Relaxed structures from a DFT study of these cases:
- an O vacancy near the interface of amorphous SiO2 on amorphous InGaZnO4 (model 2)
- an O vacancy with added H near the interface of amorphous SiO2 on amorphous InGaZnO4 (model 2)

They can include metastable forms and reference structures, such as a clean host or a free molecule. Learned potentials proposed many of the starting structures, and made any amorphous part.

A periodic cell (Ga20In20O149Si35Zn20, charge +2), relaxed in r2SCAN:
244
Lattice="11 0 0 0 11 0 0 0 26.7144" pbc="T T T"
O 1.299 6.927 0.045
In 10.944 9.083 0.01
In 8.31 5.769 0.075
Zn 8.96 1.14 0.208
O 6.966 1.422 0.19
Zn 10.664 3.426 0.597
O 7.203 3.939 0.595
O 6.569 6.882 0.67
O 6.746 9.457 0.849
Zn 5.852 0.141 0.983
O 9.704 10.54 0.968
Zn 2.801 7.666 1.137
Ga 2.51 10.518 1.06
O 9.786 7.775 1.209
Zn 0.013 6.304 1.627
Zn 2.332 2.562 1.709
O 3.873 6.261 1.734
O 9.506 2.366 1.8
O 1.493 9.087 1.769
O 4.186 10.977 1.79
O 0.96 4.113 1.965
O 1.575 0.838 2.082
O 9.138 5.352 2.062
In 8.485 9.197 2.16
Zn 10.492 0.698 2.451
In 7.914 3.44 2.635
In 5.704 6.619 2.573
O 3.41 3.328 3.057
In 2.77 5.292 3.241
O 1.161 6.706 3.174
O 6.566 2.009 3.335
O 7.493 7.659 3.318
Ga 4.521 10.199 3.47
O 8.919 10.739 3.527
O 6.805 5.09 3.633
Ga 1.571 8.488 3.596
Ga 8.55 6.065 3.705
O 3.487 8.677 3.69
O 6.331 10.169 3.715
In 0.124 3.541 3.801
Zn 4.783 2.386 4
Zn 1.903 0.691 4.123
O 0.207 1.567 4.244
O 3.804 0.594 4.443
Ga 7.329 0.659 4.371
O 9.239 4.063 4.396
O 4.442 6.224 4.406
O 0.884 9.91 4.59
Zn 6.897 8.703 5.028
Zn 10.074 0.064 5.141
O 1.595 4.577 5.134
O 9.443 6.713 5.207
Ga 5.791 5.199 5.358
Ga 3.748 7.701 5.46
O 8.62 1.33 5.558
O 1.815 7.73 5.601
O 4.677 3.639 5.66
O 4.984 9.053 5.946
O 6.691 6.85 5.956
O 6.123 0.971 6.148
In 0.358 6.245 6.129
Ga 2.855 3.56 6.18
O 8.238 9.569 6.185
O 2.546 1.737 6.417
In 9.1 3.176 6.43
In 4.238 0.119 6.506
O 7.202 4.404 6.452
Ga 1.087 9.392 6.461
Ga 8.271 6.026 6.636
O 10.997 10.886 6.904
O 4.136 6.623 7.006
Zn 6.14 2.737 7.132
Zn 7.777 0.299 7.199
O 0.007 2.861 7.257
O 9.817 5.139 7.297
O 2.645 9.883 7.318
Ga 0.99 1.337 7.406
Zn 5.719 7.766 7.421
O 10.86 8.276 7.543
Ga 9.05 8.799 7.613
O 7.98 2.121 7.997
O 2.768 4.081 7.961
O 1.296 6.154 8.105
O 8.197 7.18 8.183
Zn 0.509 4.332 8.434
Ga 3.171 5.934 8.379
O 4.43 0.597 8.617
O 5.43 3.119 8.902
O 8.363 9.976 8.875
Zn 3.347 2.476 8.959
O 5.526 8.753 8.987
O 1.623 1.396 9.148
In 3.628 9.622 9.144
Ga 0.722 7.681 9.235
Ga 8.78 6.167 9.648
O 2.653 7.679 9.643
Ga 8.299 2.576 9.717
O 7.905 4.524 9.66
Ga 5.962 4.578 9.838
O 4.451 5.761 9.774
O 10.486 6.593 10.146
Zn 9.803 10.553 10.064
O 9.77 1.519 10.171
O 0.317 9.283 10.317
O 0.49 3.881 10.36
In 6.991 8.949 10.415
In 5.24 1.174 10.475
Ga 0.522 2.054 10.453
O 3.724 2.555 10.944
O 7.159 1.987 11.023
O 3.522 10.502 11.034
O 7.995 7.12 11.09
Ga 3.727 7.004 11.184
O 6.093 10.532 11.518
Zn 0.159 5.205 11.582
O 8.731 9.789 11.617
O 5.91 4.686 11.696
O 5.372 7.815 11.795
In 1.61 10.144 11.757
Ga 4.1 3.997 11.924
O 0.86 1.136 12.005
O 3.027 5.512 12.224
In 9.689 8.07 12.303
In 7.739 0.514 12.449
O 2.8 8.219 12.373
In 6.744 6.449 12.77
In 4.467 9.6 12.792
O 10.88 6.475 12.869
Zn 6.485 3.488 13.442
Zn 1.467 7.312 13.432
O 0.381 9.149 13.457
O 6.335 1.598 13.642
O 10.162 3.587 13.628
O 4.561 3.697 13.678
O 7.849 4.854 13.746
O 9.294 0.785 13.782
In 0.454 2.035 13.797
O 8.195 7.68 13.84
O 2.517 10.568 13.763
In 3.51 5.273 14.39
O 5.292 6.544 14.391
O 5.517 10.303 14.395
O 2.086 3.031 14.594
Si 9.041 4.156 14.644
Si 1.275 9.978 14.577
Si 5.631 0.817 14.912
O 0.301 0.201 15.116
Si 9.626 0.052 15.175
O 2.212 6.667 15.187
O 9.026 9.586 15.332
O 4.224 1.479 15.378
O 8.12 3.023 15.4
Si 8.245 8.172 15.393
Si 3.118 2.572 15.754
Si 5.381 7.349 15.812
O 9.775 4.954 15.862
O 4.109 8.345 15.906
O 1.577 9.088 15.88
O 6.728 8.192 15.962
O 6.637 1.014 16.192
O 3.829 4.036 16.223
Si 2.592 7.886 16.237
O 9.248 0.912 16.465
Si 7.958 1.877 16.54
O 9.042 7.294 16.469
O 5.151 6.194 16.941
O 2.277 2.06 17.018
Si 9.373 5.87 17.147
Si 4.647 4.752 17.466
O 2.48 7.501 17.775
O 5.888 3.853 17.895
O 8.125 5.193 17.936
O 8.033 2.516 18.012
O 10.526 6.134 18.244
O 0.407 0.784 18.311
Si 1.692 1.785 18.48
Si 7.377 3.888 18.543
O 3.616 4.852 18.674
O 1.227 3.162 19.192
O 9.824 9.709 19.31
O 2.83 1.048 19.381
Si 2.518 7.885 19.355
Si 10.713 0.059 19.581
O 2.961 9.412 19.577
Si 10.801 6.504 19.809
O 1.062 7.505 19.915
O 7.348 3.873 20.149
Si 3.734 5.382 20.207
O 3.576 6.98 20.155
O 9.757 1.103 20.382
Si 2.545 10.774 20.35
O 9.616 7.369 20.508
Si 1.167 3.903 20.633
O 0.056 5.09 20.576
O 0.952 10.701 20.582
Si 9.24 8.939 20.655
O 5.176 5.124 20.807
O 2.579 4.606 21.012
O 7.645 9.007 20.978
Si 6.453 4.371 21.406
O 0.912 2.753 21.744
Si 9.298 0.548 21.84
O 3.272 10.982 21.764
O 7.681 0.487 21.949
O 9.785 9.949 21.867
O 5.544 9.832 22.223
Si 7.139 9.958 22.214
O 5.899 3.12 22.273
O 7.277 5.42 22.281
Si 4.342 10.648 22.914
O 9.958 1.48 22.98
Si 0.398 2.208 23.165
O 9.56 4.927 23.434
O 8.78 7.345 23.367
Si 8.205 5.83 23.528
O 4.978 0.983 23.573
Si 5.355 2.547 23.663
O 7.724 9.647 23.704
O 1.326 1.161 24.012
O 3.667 9.761 24.088
O 3.966 3.261 24.188
O 0.445 3.439 24.208
O 0.882 5.963 24.36
Si 8.795 8.619 24.363
Si 10.725 4.835 24.517
O 6.484 2.835 24.804
O 10.229 9.157 24.808
O 7.485 5.599 24.928
O 3.141 7.265 24.88
Si 3.919 8.652 25.228
O 5.514 8.379 25.352
Si 2.028 6.244 25.461
Si 1.144 1.218 25.63
Si 3.457 3.408 25.708
O 8.092 8.128 25.777
O 2.745 4.838 25.923
O 10.182 4.864 26.079
O 10.73 1.793 26.174
O 2.354 2.264 26.247
O 1.435 10.748 26.243
Si 6.355 2.884 26.42
Si 6.643 8.239 26.48
O 4.733 3.09 26.703
O 3.475 9.126 26.709

A periodic cell (Ga20HIn20O149Si35Zn20, charge +3), relaxed in r2SCAN:
245
Lattice="11 0 0 0 11 0 0 0 26.7144" pbc="T T T"
In 8.286 5.754 0.027
In 10.933 9.121 0.013
O 1.292 6.925 0.055
Zn 8.971 1.184 0.204
O 6.977 1.428 0.205
Zn 10.693 3.464 0.561
O 7.216 3.935 0.582
O 6.556 6.872 0.658
O 6.735 9.454 0.835
Zn 5.837 0.134 0.942
O 9.692 10.583 0.968
Zn 2.802 7.695 1.111
Ga 2.507 10.539 1.069
O 9.812 7.842 1.258
Zn 0.012 6.351 1.637
Zn 2.368 2.566 1.682
O 3.846 6.284 1.731
O 4.182 0.016 1.791
O 9.568 2.425 1.841
O 1.503 9.101 1.781
O 0.997 4.148 1.931
O 9.136 5.387 2.032
O 1.568 0.861 2.103
In 8.47 9.233 2.148
Zn 10.499 0.702 2.453
In 7.913 3.474 2.626
In 5.681 6.64 2.559
O 3.434 3.34 3.033
In 2.75 5.289 3.216
O 1.12 6.715 3.249
O 6.577 2.045 3.342
O 7.456 7.702 3.296
Ga 4.518 10.231 3.465
O 8.92 10.757 3.53
O 6.806 5.125 3.618
Ga 8.534 6.131 3.649
Ga 1.57 8.515 3.606
In 0.066 3.512 3.683
O 3.49 8.705 3.7
O 6.328 10.2 3.72
Zn 4.788 2.402 3.993
Zn 1.896 0.714 4.145
O 0.207 1.589 4.299
Ga 7.339 0.686 4.352
O 9.234 4.07 4.384
O 4.434 6.232 4.398
O 3.797 0.616 4.457
O 0.873 9.923 4.618
Zn 6.903 8.73 5.023
Zn 10.082 0.053 5.142
O 1.586 4.541 5.1
O 9.441 6.778 5.137
Ga 5.796 5.217 5.345
Ga 3.759 7.716 5.451
O 8.627 1.329 5.561
O 1.826 7.763 5.615
O 4.681 3.651 5.662
In 0.391 6.23 5.935
O 6.705 6.87 5.945
O 4.996 9.063 5.953
O 6.114 0.986 6.144
Ga 2.856 3.581 6.17
O 8.236 9.566 6.228
O 2.505 1.768 6.434
In 9.109 3.171 6.41
O 7.21 4.419 6.446
In 4.242 0.111 6.502
Ga 1.079 9.396 6.501
Ga 8.296 6.048 6.576
O 10.991 10.905 6.926
O 4.156 6.629 6.995
Zn 6.138 2.757 7.11
O 9.866 5.139 7.106
Zn 7.761 0.297 7.173
O 2.655 9.886 7.322
Ga 0.962 1.371 7.424
Zn 5.734 7.773 7.411
O 10.885 2.841 7.583
O 10.867 8.31 7.644
Ga 9.055 8.797 7.654
O 7.96 2.103 7.982
O 2.796 4.071 7.966
O 1.329 6.16 7.993
O 8.251 7.136 8.176
Ga 3.184 5.916 8.344
Zn 0.324 4.522 8.421
O 4.432 0.588 8.624
Zn 3.379 2.441 8.888
O 5.437 3.094 8.913
O 8.343 9.947 8.929
O 5.513 8.735 8.991
O 1.679 1.301 9.145
In 3.619 9.601 9.138
Ga 0.677 7.518 9.257
O 7.887 4.498 9.649
Ga 8.266 2.547 9.694
Ga 8.764 6.135 9.665
O 2.597 7.646 9.679
Ga 5.949 4.577 9.825
O 4.455 5.767 9.761
O 10.575 6.023 9.953
Zn 9.734 10.527 10.144
O 9.767 1.533 10.207
Ga 0.556 1.838 10.439
In 6.951 8.971 10.436
In 5.228 1.2 10.465
O 0.097 8.989 10.516
O 0.838 3.685 10.785
O 3.69 2.597 10.946
H 1.797 3.793 10.9
O 7.153 1.982 11.027
O 3.448 10.432 11.033
O 8.087 7.167 11.078
Ga 3.721 6.976 11.185
O 6.027 10.561 11.529
O 5.947 4.702 11.691
O 8.649 9.859 11.687
O 5.38 7.82 11.777
In 1.586 9.943 11.78
Zn 10.902 4.979 11.893
O 0.798 0.923 12
Ga 4.183 3.98 11.974
O 3.061 5.467 12.231
O 2.807 8.149 12.424
In 9.688 8.186 12.354
In 7.686 0.541 12.502
In 6.767 6.483 12.748
O 10.826 6.546 12.83
In 4.451 9.605 12.818
Zn 6.538 3.527 13.499
O 10.238 3.683 13.499
Zn 1.433 7.262 13.476
O 0.392 9.121 13.526
O 6.313 1.644 13.647
In 0.437 1.973 13.73
O 4.62 3.724 13.731
O 7.913 4.894 13.698
O 9.336 0.849 13.786
O 8.163 7.723 13.832
O 2.546 10.511 13.785
In 3.559 5.312 14.404
O 5.327 6.579 14.374
O 5.559 10.333 14.39
O 2.066 2.962 14.529
Si 9.107 4.204 14.589
Si 1.304 9.967 14.623
Si 5.627 0.847 14.924
O 0.32 0.197 15.124
Si 9.646 0.077 15.177
O 2.219 6.665 15.204
O 8.226 3.021 15.307
O 8.992 9.632 15.287
O 4.208 1.476 15.387
Si 8.239 8.202 15.388
Si 3.072 2.553 15.735
O 9.83 4.982 15.815
Si 5.388 7.361 15.814
O 4.115 8.359 15.89
O 1.584 9.088 15.934
O 6.742 8.184 16.005
O 6.655 1.093 16.173
O 3.76 4.028 16.215
Si 2.608 7.885 16.261
O 9.104 7.327 16.41
O 9.262 0.925 16.468
Si 8 1.924 16.504
O 5.096 6.18 16.897
O 2.218 2.042 16.986
Si 9.394 5.901 17.106
Si 4.609 4.739 17.449
O 5.884 3.864 17.831
O 8.097 5.251 17.837
O 2.518 7.479 17.79
O 8.078 2.604 17.95
O 10.519 6.133 18.23
O 0.378 0.765 18.307
Si 1.662 1.768 18.464
Si 7.371 3.949 18.486
O 3.611 4.839 18.678
O 1.211 3.149 19.175
O 2.812 1.032 19.349
O 9.807 9.694 19.315
Si 2.518 7.875 19.37
Si 10.697 0.043 19.587
O 2.963 9.402 19.583
Si 10.793 6.498 19.802
O 1.05 7.504 19.899
O 7.345 3.931 20.088
Si 3.719 5.364 20.217
O 3.559 6.962 20.18
Si 2.537 10.77 20.341
O 9.743 1.088 20.388
O 9.605 7.354 20.504
Si 1.15 3.886 20.619
O 0.047 5.08 20.556
O 0.945 10.689 20.577
Si 9.228 8.924 20.663
O 5.16 5.108 20.813
O 2.564 4.58 21.008
O 7.635 8.989 20.99
Si 6.468 4.389 21.379
O 0.889 2.736 21.728
Si 9.289 0.534 21.848
O 3.266 10.995 21.75
O 9.777 9.934 21.874
O 7.672 0.472 21.959
O 7.297 5.455 22.229
O 5.53 9.824 22.22
Si 7.125 9.945 22.221
O 5.958 3.13 22.263
Si 4.336 10.661 22.9
O 9.949 1.468 22.987
Si 0.387 2.204 23.157
O 9.562 4.931 23.403
O 8.804 7.351 23.368
O 4.984 0.999 23.543
Si 8.211 5.839 23.494
Si 5.381 2.556 23.642
O 7.702 9.631 23.716
O 1.322 1.166 24.01
O 3.663 9.789 24.09
O 3.995 3.28 24.17
O 0.444 3.445 24.191
O 0.88 5.974 24.355
Si 8.792 8.621 24.366
Si 10.723 4.845 24.489
O 6.501 2.818 24.799
O 10.214 9.185 24.818
O 7.466 5.592 24.88
O 3.123 7.294 24.892
Si 3.915 8.676 25.223
O 5.508 8.382 25.344
Si 2.021 6.254 25.461
Si 1.147 1.235 25.624
Si 3.471 3.423 25.685
O 8.096 8.103 25.782
O 2.753 4.848 25.906
O 10.166 4.877 26.049
O 10.737 1.819 26.175
O 2.367 2.276 26.233
O 1.426 10.769 26.259
Si 6.36 2.881 26.41
Si 6.637 8.231 26.47
O 4.74 3.098 26.69
O 3.484 9.161 26.709

A periodic cell (Ga20HIn20O149Si35Zn20, charge +3), relaxed in r2SCAN:
245
Lattice="11 0 0 0 11 0 0 0 26.7144" pbc="T T T"
O 4.725 3.124 0.004
O 1.294 6.957 0.028
In 8.356 5.856 0.115
Zn 8.955 1.143 0.201
O 6.971 1.476 0.193
Zn 10.657 3.435 0.585
O 7.197 3.998 0.609
O 6.579 6.936 0.67
O 6.717 9.499 0.842
Zn 5.833 0.191 0.942
O 9.7 10.527 0.949
Ga 2.495 10.525 1.036
Zn 2.811 7.678 1.11
O 9.741 7.728 1.127
Zn 0.025 6.307 1.608
Zn 2.322 2.563 1.702
O 3.863 6.264 1.722
O 1.476 9.09 1.745
O 9.517 2.378 1.817
O 4.171 10.998 1.763
O 0.96 4.13 1.96
O 1.558 0.838 2.073
O 9.156 5.347 2.098
In 8.467 9.189 2.118
Zn 10.492 0.687 2.427
In 7.902 3.453 2.616
In 5.702 6.613 2.552
O 3.376 3.319 3.083
In 2.745 5.293 3.215
O 1.142 6.717 3.173
O 6.559 2.012 3.315
O 7.502 7.66 3.31
Ga 4.509 10.206 3.431
O 8.909 10.728 3.5
O 6.796 5.096 3.637
Ga 1.566 8.498 3.565
Ga 8.546 6.066 3.718
O 3.479 8.682 3.671
O 6.313 10.165 3.716
In 0.082 3.533 3.767
Zn 4.78 2.381 3.979
Zn 1.893 0.699 4.102
O 0.194 1.566 4.243
Ga 7.33 0.651 4.325
O 3.793 0.593 4.419
O 9.22 4.066 4.423
O 4.428 6.22 4.389
O 0.88 9.907 4.574
Zn 6.887 8.701 5.006
Zn 10.06 0.064 5.112
O 1.565 4.577 5.128
O 9.441 6.705 5.231
Ga 5.775 5.205 5.35
Ga 3.738 7.692 5.435
O 8.593 1.322 5.538
O 1.814 7.728 5.605
O 4.672 3.632 5.657
O 6.685 6.855 5.943
O 4.96 9.044 5.945
O 6.091 0.97 6.144
Ga 2.838 3.541 6.127
In 0.36 6.242 6.122
O 8.222 9.563 6.173
O 2.518 1.724 6.393
In 9.062 3.17 6.422
Ga 1.084 9.39 6.434
In 4.214 0.109 6.473
O 7.184 4.413 6.471
Ga 8.257 6.032 6.636
O 10.966 10.867 6.883
O 4.142 6.593 6.986
Zn 6.102 2.73 7.111
Zn 7.746 0.291 7.157
O 10.966 2.848 7.241
O 2.622 9.897 7.32
Ga 0.955 1.323 7.367
O 9.801 5.167 7.369
Zn 5.699 7.773 7.395
O 10.866 8.274 7.541
Ga 9.058 8.804 7.588
O 2.749 4.047 7.923
O 7.943 2.099 7.986
O 1.324 6.162 8.12
O 8.183 7.198 8.181
Ga 3.184 5.873 8.337
Zn 0.518 4.321 8.374
O 4.395 0.618 8.602
Zn 3.288 2.446 8.935
O 5.433 3.11 8.913
O 8.364 9.964 8.863
O 5.494 8.732 8.981
O 1.574 1.372 9.123
In 3.621 9.654 9.136
Ga 0.741 7.707 9.209
O 7.911 4.507 9.632
Ga 8.826 6.125 9.574
Ga 8.261 2.566 9.7
O 2.642 7.743 9.693
Ga 5.979 4.599 9.792
O 4.417 5.731 9.771
O 10.499 6.635 10.141
Zn 9.777 10.558 10.066
O 9.732 1.525 10.161
O 0.536 3.89 10.307
In 7.025 8.892 10.335
In 5.239 1.234 10.421
Ga 0.479 2.068 10.409
O 0.274 9.268 10.351
O 3.688 2.583 10.93
O 8.015 7.062 11.048
O 3.492 10.541 11.043
O 7.145 2.006 11.057
Ga 3.718 7.038 11.166
Zn 0.364 5.299 11.449
O 6.076 10.511 11.39
O 8.708 9.739 11.605
O 5.945 4.702 11.658
In 1.592 10.134 11.748
O 5.393 7.771 11.77
Ga 4.101 4.06 11.852
O 0.769 1.13 11.958
O 3.008 5.559 12.2
In 9.735 8.004 12.197
In 7.655 0.43 12.41
O 2.828 8.293 12.44
In 6.808 6.394 12.748
In 4.549 9.574 12.673
O 10.971 6.439 12.825
Zn 6.495 3.437 13.317
O 0.393 9.129 13.449
Zn 1.497 7.323 13.48
O 6.313 1.571 13.643
O 4.582 3.723 13.597
O 7.999 4.652 13.715
In 1.064 1.814 13.833
H 9.576 2.081 13.835
O 8.272 7.575 13.796
O 2.265 10.886 13.817
O 9.046 0.686 13.88
O 10.094 2.955 13.992
O 5.398 10.312 14.346
In 3.566 5.287 14.377
O 5.38 6.499 14.395
Si 1.168 9.999 14.607
O 2.187 3.239 14.698
Si 9.001 3.957 14.81
Si 5.569 0.809 14.894
O 0.167 0.183 15.171
O 2.259 6.663 15.205
Si 9.518 10.98 15.247
O 4.18 1.527 15.341
Si 8.301 8.061 15.355
O 9.144 9.437 15.353
O 7.987 2.983 15.622
Si 3.218 2.692 15.849
Si 5.454 7.36 15.792
O 1.645 9.107 15.84
O 9.874 4.806 15.873
O 6.779 8.244 15.866
O 4.166 8.333 15.856
O 6.507 0.921 16.227
O 4.003 4.105 16.246
Si 2.655 7.904 16.23
O 8.973 7.091 16.43
O 9.09 0.77 16.559
Si 7.816 1.75 16.678
O 5.295 6.26 16.979
O 2.328 2.172 17.059
Si 9.454 5.742 17.164
Si 4.751 4.842 17.526
O 2.558 7.572 17.775
O 5.937 3.914 18.016
O 8.302 4.978 17.997
O 7.88 2.323 18.173
O 10.603 6.155 18.212
O 0.433 0.866 18.29
Si 1.713 1.863 18.511
Si 7.42 3.793 18.659
O 3.642 4.958 18.66
O 1.239 3.236 19.212
O 9.839 9.779 19.262
O 2.853 1.116 19.393
Si 2.564 7.951 19.362
Si 10.731 0.121 19.553
O 3.003 9.479 19.581
Si 10.839 6.562 19.785
O 1.093 7.572 19.881
Si 3.764 5.446 20.214
O 3.605 7.045 20.183
O 7.409 3.856 20.257
O 9.784 1.169 20.357
O 9.634 7.431 20.441
Si 2.565 10.834 20.355
O 0.969 10.751 20.549
O 0.087 5.168 20.587
Si 9.249 8.999 20.603
Si 1.189 3.974 20.657
O 5.218 5.153 20.769
O 7.654 9.062 20.925
O 2.613 4.663 21.015
Si 6.448 4.39 21.453
O 3.272 0.049 21.776
Si 9.307 0.601 21.806
O 0.929 2.823 21.762
O 9.795 10.001 21.819
O 7.688 0.541 21.897
O 5.548 9.888 22.183
Si 7.144 10.012 22.164
O 5.842 3.145 22.286
O 7.228 5.444 22.354
Si 4.35 10.681 22.91
O 9.963 1.519 22.957
Si 0.399 2.247 23.166
O 8.761 7.381 23.357
O 9.542 4.958 23.454
O 4.99 0.996 23.611
Si 8.195 5.87 23.565
Si 5.334 2.569 23.686
O 7.731 9.702 23.652
O 1.324 1.195 24.01
O 3.665 9.769 24.058
O 3.938 3.267 24.205
O 0.426 3.461 24.23
O 0.874 5.986 24.349
Si 8.784 8.671 24.331
Si 10.714 4.863 24.527
O 6.468 2.895 24.812
O 10.228 9.192 24.77
O 3.138 7.276 24.863
O 7.508 5.664 24.984
Si 3.91 8.667 25.203
O 5.504 8.399 25.333
Si 2.021 6.262 25.447
Si 1.134 1.235 25.625
Si 3.442 3.429 25.725
O 8.076 8.226 25.755
O 2.726 4.858 25.931
O 10.197 4.897 26.099
O 10.717 1.799 26.177
O 1.423 10.759 26.225
O 2.341 2.28 26.264
Si 6.353 2.943 26.428
Si 6.63 8.285 26.462
O 3.464 9.142 26.686
In 10.936 9.073 26.681

A periodic cell (Ga20HIn20O149Si35Zn20, charge +3), relaxed in r2SCAN:
245
Lattice="11 0 0 0 11 0 0 0 26.7144" pbc="T T T"
O 1.29 6.93 0.047
In 10.935 9.088 0.01
In 8.295 5.768 0.067
Zn 8.954 1.153 0.211
O 6.963 1.429 0.189
Zn 10.663 3.44 0.589
O 7.199 3.94 0.594
O 6.556 6.88 0.675
O 6.731 9.453 0.85
Zn 5.836 0.136 0.939
O 9.693 10.551 0.97
Zn 2.804 7.67 1.117
Ga 2.506 10.521 1.056
O 9.789 7.792 1.227
Zn 0.01 6.317 1.632
Zn 2.33 2.568 1.703
O 3.862 6.27 1.744
O 9.52 2.387 1.823
O 1.501 9.087 1.769
O 4.182 10.988 1.779
O 0.961 4.129 1.959
O 1.568 0.843 2.083
O 9.129 5.36 2.064
In 8.475 9.205 2.155
Zn 10.492 0.699 2.445
In 7.907 3.455 2.632
In 5.695 6.627 2.579
O 3.39 3.328 3.073
In 2.752 5.296 3.236
O 1.143 6.711 3.202
O 6.567 2.024 3.342
O 7.485 7.671 3.322
Ga 4.517 10.209 3.453
O 8.908 10.747 3.53
O 6.799 5.101 3.643
Ga 1.578 8.492 3.588
Ga 8.545 6.083 3.701
O 3.493 8.685 3.707
O 6.322 10.177 3.737
In 0.092 3.529 3.766
Zn 4.784 2.396 3.984
Zn 1.897 0.689 4.111
O 0.204 1.567 4.259
O 3.8 0.604 4.431
Ga 7.329 0.669 4.365
O 9.23 4.072 4.41
O 4.429 6.221 4.419
O 0.887 9.904 4.59
Zn 6.895 8.712 5.031
Zn 10.064 0.063 5.13
O 1.576 4.565 5.131
O 9.446 6.723 5.207
Ga 5.788 5.204 5.363
Ga 3.753 7.698 5.472
O 8.61 1.336 5.571
O 1.824 7.728 5.628
O 4.68 3.634 5.667
O 6.693 6.857 5.954
O 4.979 9.052 5.976
Ga 2.847 3.548 6.147
In 0.368 6.231 6.102
O 6.116 0.981 6.161
O 8.224 9.576 6.21
O 2.528 1.732 6.423
In 9.089 3.183 6.434
In 4.232 0.121 6.479
O 7.198 4.413 6.477
Ga 1.086 9.387 6.455
Ga 8.277 6.04 6.627
O 10.966 10.866 6.894
O 4.162 6.609 7.03
Zn 6.132 2.742 7.13
Zn 7.772 0.311 7.194
O 10.971 2.846 7.31
O 9.824 5.154 7.301
O 2.632 9.914 7.315
Ga 0.956 1.32 7.38
Zn 5.734 7.78 7.426
O 10.869 8.286 7.577
Ga 9.061 8.818 7.625
O 2.773 4.048 7.94
O 7.981 2.117 8.034
O 1.32 6.15 8.107
O 8.194 7.195 8.177
Zn 0.48 4.352 8.434
Ga 3.174 5.88 8.355
O 4.421 0.635 8.6
Zn 3.28 2.411 8.897
O 5.475 3.116 8.934
O 8.366 9.976 8.907
O 5.506 8.738 9.014
O 1.571 1.317 9.137
In 3.632 9.663 9.123
Ga 0.725 7.67 9.233
Ga 8.791 6.191 9.628
Ga 8.278 2.593 9.75
O 7.91 4.553 9.687
O 2.641 7.746 9.659
Ga 5.992 4.6 9.825
O 4.382 5.697 9.828
O 10.508 6.541 10.111
Zn 9.776 10.569 10.109
O 9.731 1.536 10.271
In 5.236 1.262 10.441
Ga 0.512 2.05 10.425
O 0.532 3.873 10.364
In 6.985 8.987 10.418
O 0.223 9.214 10.431
O 3.658 2.607 10.874
O 3.514 10.541 11.019
O 7.138 2.101 11.122
O 8.034 7.164 11.079
Ga 3.727 7.105 11.161
O 6.077 10.611 11.484
Zn 0.174 5.22 11.559
Ga 4.001 4.149 11.711
O 5.873 4.739 11.699
O 8.689 9.831 11.67
In 1.622 10.13 11.744
O 5.397 7.849 11.798
O 0.886 1.132 11.98
O 2.993 5.634 12.214
In 9.746 8.123 12.265
O 2.827 8.282 12.397
In 7.711 0.539 12.478
In 6.823 6.483 12.751
O 10.906 6.504 12.838
In 4.482 9.666 12.778
Zn 6.402 3.459 13.209
Zn 1.494 7.313 13.42
O 4.33 3.631 13.497
O 0.416 9.177 13.459
O 6.334 1.631 13.703
In 0.243 1.926 13.721
O 10.174 3.617 13.654
O 7.794 4.789 13.724
O 9.3 0.774 13.832
H 2.902 2.814 13.786
O 2.555 10.61 13.77
O 8.27 7.654 13.854
In 3.653 5.368 14.324
O 5.387 6.555 14.382
O 5.579 10.304 14.385
O 2.204 2.71 14.504
Si 8.998 4.146 14.65
Si 1.324 9.991 14.574
Si 5.702 0.792 14.967
O 0.328 0.198 15.131
Si 9.656 0.028 15.233
O 2.277 6.658 15.162
O 9.056 9.572 15.349
O 8.158 2.98 15.423
Si 8.294 8.15 15.406
O 4.306 1.443 15.508
O 9.728 4.974 15.848
Si 5.431 7.356 15.819
Si 3.186 2.506 15.861
O 4.154 8.342 15.891
O 1.625 9.085 15.863
O 6.774 8.19 15.97
O 6.719 0.946 16.228
O 3.837 4.017 16.172
Si 2.635 7.88 16.224
O 9.304 0.899 16.515
O 9.077 7.306 16.515
Si 8.009 1.859 16.579
O 5.159 6.169 16.902
O 2.193 2.111 17.02
Si 9.362 5.86 17.166
Si 4.653 4.738 17.45
O 2.508 7.492 17.756
O 5.883 3.823 17.874
O 8.091 5.194 17.927
O 8.051 2.514 18.038
O 0.383 0.777 18.317
O 10.517 6.074 18.267
Si 1.647 1.787 18.509
Si 7.369 3.882 18.55
O 3.606 4.84 18.639
O 1.194 3.163 19.21
Si 2.517 7.881 19.338
O 9.809 9.7 19.315
O 2.817 1.042 19.352
Si 10.698 0.044 19.595
O 2.964 9.408 19.557
Si 10.799 6.495 19.821
O 1.053 7.509 19.877
O 3.565 6.965 20.135
O 7.344 3.865 20.151
Si 3.731 5.369 20.184
Si 2.545 10.766 20.337
O 9.755 1.097 20.394
O 9.614 7.362 20.512
O 0.069 5.102 20.616
O 0.954 10.689 20.573
Si 1.162 3.902 20.657
Si 9.231 8.93 20.666
O 5.183 5.119 20.757
O 2.594 4.583 20.997
O 7.639 8.996 20.989
Si 6.443 4.374 21.403
O 3.275 10.986 21.744
O 0.913 2.748 21.759
Si 9.291 0.542 21.852
O 9.784 9.944 21.871
O 7.674 0.48 21.954
O 5.537 9.828 22.223
Si 7.13 9.952 22.222
O 5.874 3.132 22.27
O 7.261 5.429 22.275
Si 4.335 10.649 22.906
O 9.95 1.476 22.99
Si 0.388 2.206 23.179
O 9.543 4.926 23.432
O 8.771 7.345 23.37
Si 8.19 5.831 23.525
O 4.967 0.987 23.564
Si 5.339 2.551 23.661
O 7.714 9.645 23.713
O 1.32 1.164 24.023
O 3.656 9.762 24.078
O 3.95 3.261 24.19
O 0.429 3.442 24.216
O 0.869 5.966 24.359
Si 8.786 8.616 24.369
Si 10.709 4.841 24.514
O 6.47 2.837 24.801
O 10.219 9.157 24.812
O 7.464 5.598 24.922
O 3.129 7.268 24.881
Si 3.912 8.655 25.218
O 5.507 8.377 25.348
Si 2.015 6.246 25.459
Si 1.135 1.222 25.639
Si 3.447 3.414 25.71
O 8.086 8.12 25.785
O 2.733 4.842 25.925
O 10.167 4.875 26.078
O 10.722 1.799 26.184
O 1.421 10.75 26.25
O 2.347 2.268 26.257
Si 6.346 2.889 26.416
Si 6.631 8.234 26.48
O 4.725 3.096 26.705
O 3.473 9.136 26.701
